First-principles data

r2SCAN+rVV10 run on HgZnSeS in R3m finished: phonon free energy Fph(200 K) = -6 meV/atom